DFT results

Formula; Space group; Case; Theory; Remark; Result
ordered Si1.5Sn0.5C; #156; +0.75% (0001) biaxial strain; r2SCAN+D3(BJ)-ATM+SOC; -; "electronic density of states near the Fermi level (within about 0.4 eV) 0.101 states/eV per atom; strain energy 1.607 meV atom⁻¹; mean in-plane stress (negative in compression) 2.189 GPa"
Sc4BSb2; #139; -3% (100) biaxial strain; PBEsol; -; "electronic density of states near the Fermi level (within about 0.2 eV) 0.638 states/eV per atom; strain energy 26.95 meV atom⁻¹; mean in-plane stress (negative in compression) -7.195 GPa"
Al2CS; #122; -; PBEsol+D3; without LO-TO splitting; highest-frequency Γ mode without LO–TO splitting 790 cm-1
Pt2Cu3Au3; #6; Pm atomic arrangement with 43% mixed pairs; optB88-vdW; -; formation energy -0.02 eV atom⁻¹
HgSe; P3221; +0.8% uniaxial strain along [1-100]; r²SCAN; -; "strain energy 0.085 meV atom⁻¹; uniaxial normal stress (compression negative) 0.150 GPa"
aluminum vanadate; #63; -; SevenNet-l3i5 (machine-learned potential); without LO-TO splitting; highest-frequency Γ mode without LO–TO splitting 924 cm-1
MnAu5Al; #123; -; HSE12; -; average volume per atom 17.9 A^3/atom
Pb5SnSe6; P-3m1; +2% uniaxial strain along [0001]; SG4; -; "strain energy 1.579 meV atom⁻¹; uniaxial normal stress (compression negative) 0.935 GPa"
Cr2Ni2AgAu3; #69; using the Cr2Pd2AgAu3 cell parameters; BEEF-vdW; -; net magnetic moment μ 1.08 μB per atom
C4H4Br2HgN2; #15; -; rVV10; doubtful; hole conductivity effective mass (directional harmonic mean) 0.851 m_e
HfZrSe2Te2; #164; +0.5% (0001) biaxial strain; rev-vdW-DF2; -; average volume per atom 27.8 A^3/atom
MgIr2Ga2; #127; -; vdW-DF2; doubtful: it includes the strain energy of another functional's geometry; formation energy -0.23 eV atom⁻¹